Task: estimate the Boltzmann equation in r2SCAN result for Zn2PtO4 (P4_122) (temperature: 300).
Answer: mean lattice thermal conductivity in r2SCAN at 300 K 19.3 W/(m K), lattice thermal conductivity in its worst direction at 300 K by the Boltzmann equation in r2SCAN 18.55 W/(m K), ratio of the best direction's lattice thermal conductivity to the worst's at 300 K by the Boltzmann equation in r2SCAN 1.12, mean width of the phonons, as a share of their frequency, at 300 K by the Boltzmann equation in r2SCAN 1.46 % and share of the lattice thermal conductivity that is tunnelling between modes at 300 K by the Boltzmann equation in r2SCAN 1.81 %

Task: estimate the r2SCAN+U result for V2Mo3O14 (P1).
Answer: net moment 0.00 μB/atom

Task: estimate the r2SCAN+U result for Sr6Mn5O16 (Cmce).
Answer: largest atomic moment 2.53 μB, magnetisation 0.00 T and lead of parallel spins over the best other order -49 meV per magnetic atom

Q: What does DFT-r2SCAN give for CoGaAl (Pnma)?
A: The volume is 14.7 Å³/atom.